Simulation summary

According to AM05, ruthenium germanide (RuGe) (space group Pnma) has a D(E) averaged from about 0.2 eV below to about 0.2 eV above EF of 0.843 states/eV per atom. At the v2-sregTM level, NiZr2SbP (space group P6_3/mmc) (+3.6% (0001) biaxial strain) shows a D(E) averaged from about 0.2 eV below to about 0.2 eV above EF of 0.428 states/eV per atom. According to PBEsol+DMFT, Co2Pt2PdNi (space group P4mm) (+0.75% biaxial strain in the (001) plane) has a largest paramagnetic-state d-shell local moment at long times of 1.610 μ_B, a largest instantaneous d-shell magnetic moment of 1.902 μ_B and a mass enhancement factor of 3.398. At the DD-r²SCANH level, C2N4O4S3 (space group C2/c) (-3% (001) biaxial strain) shows a calculated lowest direct bandgap of 3.879 eV. According to r²SCAN, rhodium boride (Rh3B2) (space group Imma) has a D(E) averaged from about 0.2 eV below to about 0.2 eV above EF of 0.478 states/eV per atom. According to evGW@r²SCAN, Pb2SrCaS4 (space group P2/m) has a calculated energy band gap of 2.79 eV. According to PBEsol+SOC, Ni7Hg (space group Fm-3m) has a D(E) averaged from about 0.2 eV below to about 0.2 eV above EF of 1.453 states/eV per atom, a largest atomic spin magnetic moment of 0.542 μ_B and a max. abs. orbital moment on a single atom of 0.052 μ_B. According to GGA-PBEsol, intermetallic Mg3AuIn2 (space group P4/mmm) has a formation enthalpy of -0.29 eV atom⁻¹. At the HSE06 level, InGa2Al3As6 (space group P3m1) (+1.6% uniaxial strain along [11-20], other dimensions held) shows a calculated lowest direct bandgap of 1.263 eV, a hole effective mass (harmonic mean over directions) of 0.269 m_0, an E_strained − E_unstrained of 1.399 meV per atom and a σ (uniaxial, tension positive) of 1.648 GPa. At the HSE12s level, intermetallic Rh3Ni3Cu (space group Cm) shows a calculated energy band gap of 0.00 eV. According to PBEsol0, In5PAs4 (space group Imm2) (+0.75% biaxial strain in the (100) plane) (remark: doubtful: the k-mesh, or the interpolation on it, may be too coarse) has a calculated energy band gap of 0.91 eV. At the PET-OMat-S (machine-learned potential) level, intermetallic Mg2ZnAl (space group P4mm) shows a cell volume per atom of 19.1 A^3/atom.